Formula; Symmetry; System; Functional; Remark; Result
the gas-phase reaction AsH2(OiPr) → AsH3 + Me2CO; -; -; ωB97M(2)//PBE0-D3(BJ); not checked against measurements; reaction enthalpy at 298 K 25.5 kJ/mol
yttrium aluminum garnet (Al5Y3O12); -; substitutional Zr impurity at the Y site; DD-RSH-CAM; "less sure for a partly filled d or f shell; the host's gap may be too wide; this method missed its lab check"; "transition level above valence band (+1/0) 6.07 eV; transition level below conduction band (+1/0) 2.02 eV"
AlTiAu2; Fm-3m, No. 225; monocrystalline with (111) top facet, current flow along [10-1], zero surface specularity; RPBE + a Boltzmann size-effect model; "not checked against measurements; its bulk resistivity comes from a calculation that missed its lab check; the lattice has imaginary phonons at 295 K in one or more functionals"; "square-wire resistivity at 295 K (5 nm wide) 78.5 μΩ cm; square-wire resistivity at 295 K (10 nm wide) 64.1 μΩ cm; square-wire resistivity at 295 K (20 nm wide) 57.5 μΩ cm"
gas-phase reaction TaEtCl4 → TaEtCl3 + Cl; -; -; a collision-limit estimate on ωB97M(2)//PBE0-D3(BJ); not checked against measurements; "log10 of an upper bound on the high-pressure rate constant in s⁻¹ (200 °C) -24.1; log10 of an upper bound on the high-pressure rate constant in s⁻¹ (300 °C) -16.8; log10 of an upper bound on the high-pressure rate constant in s⁻¹ (400 °C) -11.8"
gaseous CdI2; -; name: cadmium diiodide; r2SCAN-D4//ωB97X-D3(BJ); "not checked against measurements; probably a little low, as the bonds to iodine come out too short"; "vertical electron affinity 0.73 eV; anion vertical detachment energy 2.50 eV"
the aqueous cleavage of the Ge-Si bond of GeH2(SiH3)-SiH3 (a cluster model of SiGe) by F⁻ with NH4⁺; -; 3 further explicit waters, etchant at 1 mol/L, its parts already together, direct path with no adduct; r2SCAN-D4/SMD//B3LYP-D4; this method missed its lab check; "Gibbs energy of the reactant complex relative to the separated reactants (25 °C) 30.5 kJ/mol; Gibbs energy of the first transition state relative to the separated reactants (Ge-F forms, Ge-O forms and Ge-Si breaks, 25 °C) 176.2 kJ/mol; Gibbs energy of the intermediate relative to the separated reactants (with the bond broken and a new group on the center, 25 °C) 172.1 kJ/mol; Gibbs energy of the second transition state relative to the separated reactants (H transfer, 25 °C) 164.2 kJ/mol; Gibbs energy of the product complex relative to the separated reactants (25 °C) 61.7 kJ/mol"
single I atom adsorbed on a suspended 2H-WSe2 monolayer; -; -; r2SCAN+rVV10; such values missed their lab check; "transition level above valence band (+1/0) -0.37 eV; transition level below conduction band (+1/0) 2.07 eV; transition level relative to the vacuum level (+1/0) -5.71 eV; transition level above valence band (0/-1) 0.90 eV; transition level below conduction band (0/-1) 0.81 eV; transition level relative to the vacuum level (0/-1) -4.45 eV"
AlN(10-10) (initially clean) + 1.1 HCl(ads) per nm²; -; reaction HCl(g) → HCl(surface, split or whole), in-plane supercell area: 0.93 nm2; HSE06//r2SCAN+rVV10; not checked against measurements; mean reaction energy (from zero up to this coverage) -3.27 eV
amorphous In-Ga-Zn oxide (In:Ga:Zn = 5:1:6); -; "O atom (neighbours Zn at 2.06 Å (which has 4 O), In at 2.09 Å (4 O), In at 2.12 Å (5 O); 2.04 Å from the defect) at an O vacancy (charge +2; the missing O was bonded to 4 In; nearest metals In at 1.8 Å, In at 2.2 Å, In at 2.2 Å, In at 2.8 Å and In at 3.6 Å)"; LAK with a full core hole on r2SCAN geometries; "such values missed their lab check; a learned potential made the glass; includes a lasting rearrangement of the glass"; "shift of the onset of the O K-edge absorption (relative to the same atom without the defect) -1.02 eV; shift of the centroid of the O K-edge absorption (relative to the same atom without the defect) -0.39 eV"
amorphous Ga-Zn mixed oxide with a molar Ga-to-Zn ratio of 1:5; -; "H atom (neighbours Ga at 1.59 Å (which has 3 O), Zn at 1.82 Å (3 O); nearest O at 2.62 and 2.88 Å) at an O vacancy holding two H (charge +1; as two H on metals; the missing O was bonded to 2 Ga and 1 Zn; nearest metals Ga at 1.7 Å, Zn at 1.8 Å, Ga at 2.9 Å, Zn at 3.5 Å and Zn at 3.5 Å)"; HSE06 on r2SCAN geometries; "a learned potential made the glass; this form is never the stable one in HSE06"; net s spin on the atom (in its PAW sphere) 0.013 electrons
the gas-phase dissociative electron attachment e⁻ + Ti(NEtMe)2 → Ti(NEtMe) + NEtMe⁻; -; -; r2SCAN-D4//ωB97X-D3(BJ); "not checked against measurements; a ground state's spin is unsure"; thermochemical threshold energy at 0 K 2.99 eV
In-doped wurtzite GaN with In on 4.17% of cation sites; -; zero stress, single Ga46In2N48 SQS, lowest-energy unconstrained switching path found, 48 f.u. reversed; HSE06 on r2SCAN+rVV10 geometries; -; theoretical band gap (at the transition state) 2.9 eV
ZnBr + I channel of gas-phase ZnBrI dissociation; -; -; ωB97M-V//ωB97X-D3(BJ); not checked against measurements; bond dissociation energy at 0 K 3.16 eV
transition state of the gas-phase reaction CoCp(CO)2 + Si(OH)(NH2)3 → Co(OSi(NH2)3)(CO)2 + CpH; -; "singlet path; second reactant: a molecular model of a silanol on nitride; surface modeled: silicon nitride"; ωB97X-D3(BJ); another of the model's groups binds in the highest saddle, which may lie too low; "magnitude of the imaginary frequency 1360 cm-1; Co-N distance (additional bond between the two reactants) 2.02 Å; Co-N Mayer bond order (additional bond between the two reactants) 0.53; total Hirshfeld charge on the first reactant's atoms -0.17 e"
Al_2 supported on hydroxylated α-Al2O3 (0001) with 15.3 bridging OH/nm²; -; putative global minimum, unreacted with the surface; PBEsol; the same calculation in r2SCAN+rVV10 missed its lab check; "binding energy per atom against isolated adatoms (positive if bound) 0.32 eV; energy to detach one atom as an isolated adatom 0.64 eV; energy per atom relative to the bulk metal 2.17 eV; binding energy per atom against free atoms (positive if bound) 1.64 eV"
CH2OH adsorbed on CO-precovered Rh(111) with 6.0 CO per nm²; -; periodic surface cell of 1.01 square nanometres; RPBE//rev-vdW-DF2; the same calculation in rev-vdW-DF2 missed its lab check on clean surfaces; "formation energy (against CH4(g), H2O(g) and H2(g)) 1.64 eV; change in adsorption energy from the clean surface (positive if weaker) -0.11 eV"
single Sc atom on unsupported 1H-phase WSe2 monolayer with one W atom removed; -; -; r2SCAN+rVV10; "not checked against measurements; leaving the opening costs more"; barrier to pass through the sheet from its deepest site 4.66 eV
(314) twin/matrix interface in β-Sn; -; -; r2SCAN; "r2SCAN puts another bulk phase lower; a lower structure may exist; may depend on the cell's size"; radius of the largest interstitial hole, to the nearest nucleus 2.67 Å
amorphous-phase InGaZnO4; -; "Ga atom (bonded to 4 O; 3.37 Å from the defect) (the higher in coupling of 2 such) at interstitial H (charge -1; as a hydroxyl; nearest metals Ga at 2.5 Å, Ga at 2.5 Å, Zn at 2.6 Å, Zn at 3.0 Å and In at 3.3 Å)"; r2SCAN; "such values missed their lab check; a learned potential made the glass; it may ionize in a larger cell; metals trap two of the electrons, and in HSE06 such forms are almost never as stable as charge +1; includes a lasting rearrangement of the glass"; "quadrupole coupling C_Q of ⁷¹Ga 22.8 MHz; field-gradient asymmetry η 0.68"
ion-pair production in the gas phase (e + IrH2Cl → IrHCl⁺ + H⁻ + e); -; -; B2GP-PLYP-D3(BJ)//ωB97X-D3(BJ); not checked against measurements; thermochemical threshold energy at 0 K 11.62 eV
the reaction CH2OH* → HCHO* + H* on Ir(111); -; -; r2SCAN+rVV10//rev-vdW-DF2; the same calculation in rev-vdW-DF2 missed its lab check; activation barrier from the adsorbed reactant 0.78 eV
Mn-doped polar orthorhombic Hf0.5Zr0.5O2 (Pca2₁) with Mn on 3.12% of cation sites and charge-compensating vacancies on 1.56% of O sites; -; at zero stress, single quasirandom Zr16Hf15MnO63 supercell without domain walls, tensor axes: 1 long axis, 3 along P (P = 0 in fluorite); LDA; not checked against measurements; "elastic constant C44 83 GPa; elastic constant C55 88 GPa; elastic constant C66 125 GPa"
MoO2Br2 adsorbed on the Si-terminated (10-11) surface of hexagonal MoSi2; -; -; optB88-vdW//rev-vdW-DF2; the same calculation in rev-vdW-DF2 missed its lab check on binding energies; "harmonic free energy of adsorption at 10 Pa (200 °C) -1.96 eV; harmonic free energy of adsorption at 10 Pa (300 °C) -1.66 eV; harmonic free energy of adsorption at 10 Pa (400 °C) -1.38 eV"
polar o-phase (Pca21) Hf0.5Zr0.5O2 (001) film with 6 layers of metal ions and vacuum on both sides; -; Ps along c, interleaved Hf and Zr atomic layers, each surface carrying 4 H2O and the positive one donating 1 H⁺ to the negative one, counts per 26 Å² cell; r2SCAN+rVV10; not checked against measurements; "mean cation Bader charge in cation layer 1 (counted from the polarization's positive face) 2.67 e; mean cation Bader charge in cation layer 2 (counted from the polarization's positive face) 2.67 e; mean cation Bader charge in cation layer 3 (counted from the polarization's positive face) 2.67 e; mean cation Bader charge in cation layer 4 (counted from the polarization's positive face) 2.67 e; mean cation Bader charge in cation layer 5 (counted from the polarization's positive face) 2.67 e; mean cation Bader charge in cation layer 6 (counted from the polarization's positive face) 2.68 e"
diamond-cubic Ge; Fd-3m; P on Ge's site next to P on Ge's site, in its lowest form at each charge; HSE06; the pair may not be bound; "transition level above the valence band top at a hydrostatic volume change of -1.5% (+2/+1) 0.197 eV; transition level above the valence band top at a hydrostatic volume change of +1.5% (+2/+1) 0.176 eV; transition level above the valence band top at -2% biaxial strain in the (001) plane in the most favourable orientation (+2/+1) 0.089 eV; transition level above the valence band top at -1% strain under uniaxial stress along [110] in the most favourable orientation (+2/+1) 0.087 eV; transition level above the valence band top at +1% strain under uniaxial stress along [110] in the most favourable orientation (+2/+1) 0.100 eV"
a 5-atom Ag cluster on Si(111), with one H on each top Si atom; -; unreacted with the surface; PBEsol; "the same calculation in r2SCAN+rVV10 missed its lab check; the flat form isn't level"; energy of the heaped or upright form less the flat-lying form 0.06 eV
t-HfO2 (110) slab in vacuum (P42/nmc, 6 cation layers); -; planes indexed using lattice constants 3.6, 3.6, 5.2 Å, after adsorption of 2 H2O on each face of the 26 Å² cell; PBEsol on r2SCAN+rVV10 geometries; "the same calculation in r2SCAN+rVV10 missed its lab check; it may have no barrier to the lower form; the bare film was held to its symmetry; only metastable"; energy change from the bare film (per H2O taken up, negative if favorable) -1.828 eV
gas-phase reaction InMe2(vinyl) → InMe2 + vinyl; -; -; a collision-limit estimate on ωB97M-V//PBE0-D3(BJ); not checked against measurements; "log10 of an upper bound on the high-pressure rate constant in s⁻¹ (200 °C) -14.6; log10 of an upper bound on the high-pressure rate constant in s⁻¹ (300 °C) -8.8; log10 of an upper bound on the high-pressure rate constant in s⁻¹ (400 °C) -4.7"
isolated Ti atom on a suspended pristine 1H-WS2 monolayer; -; where the atom settles on the sheet; r2SCAN+rVV10; this method missed its lab check; distance from the sheet's mid-plane 3.03 Å
cubic In2O3; -; substitutional Mg impurity at the In site next to a substitutional Si impurity at the In site, q = 0, 6-fold coordinated In site, host In–O bond lengths 2.13–2.23 Å; r2SCAN; such values missed their lab check, which had only other elements; "initial-state In 3d binding-energy shift from the perfect crystal (one atom 3.8 Å from the defect's centre) -0.03 eV; initial-state In 3d binding-energy shift from the perfect crystal (one atom 4.4 Å from the defect's centre) -0.12 eV; initial-state In 3d binding-energy shift from the perfect crystal (one atom 4.6 Å from the defect's centre) -0.22 eV; initial-state In 3d binding-energy shift from the perfect crystal (one atom 5.7 Å from the defect's centre) 0.38 eV"
SiF3* → SiF2* + F* on Mo(110); -; -; harmonic transition-state theory on rev-vdW-DF2; this method missed its lab check on barriers; "log10 of the forward rate constant in s⁻¹ (200 °C) 7.1; log10 of the forward rate constant in s⁻¹ (300 °C) 8.1; log10 of the forward rate constant in s⁻¹ (400 °C) 8.9; log10 of the backward rate constant in s⁻¹ (300 °C, per site at unit coverages) 9.7"
reaction Ta(Cp)* → Ta(cyclo[CCHCHCHCH])* + H* on N-terminated ε-TaN(10-11); -; -; r2SCAN+rVV10//rev-vdW-DF2; this method puts whole depositions too far uphill; reaction energy (each species adsorbed separately) -0.50 eV